Calculated properties

According to HSE, intermetallic TiNb4 [C2/m] has a volume per atom of 17.7 Å3/atom.
At the GGA-PBEsol level, Ga3NP2 [Imm2] (+1.6% biaxial strain in the (001) plane) shows an a of 3.683 Å, a cell parameter along the b axis of 11.11 Å, a unit-cell parameter c of 5.000 Å, a density ρ of 4.630 g cm⁻³, a ⟨d_NN⟩ of 2.106 Å and a d_min(Ga–first shell) of 1.965 Å.
At the rev-vdW-DF2 level, CuC2NH2Br [P-1] (+2.4% biaxial strain in the (010) plane) shows a calculated bandgap of 0.84 eV.
According to HSE, B2Ga5InN8 [R3m] has a calculated bandgap of 2.15 eV.
At the AM05 level, intermetallic MgHfPd2 [Fm-3m] shows a volume per atom of 16.6 Å3/atom.
At the GGA-PBEsol level, Zr6GaSi (zirconium gallium silicide) [Pm-3] shows a lowest zone-center optical phonon frequency (negative if imaginary) of 107.5 cm^-1.
According to PET-OMat-S (machine-learned potential), As2Si2TaV [P4mm] has a G_Hill of 107.1 GPa, a Young's modulus (Voigt–Reuss–Hill average) of 260.2 GPa, an elastic stiffness c11 of 274.5 GPa, an elastic stiffness c12 of 94.74 GPa, an elastic stiffness c13 of 83.97 GPa and an elastic stiffness c33 of 295.8 GPa.
At the HSE level, As2In5P2Sb [Cm] shows a calculated bandgap of 0.45 eV.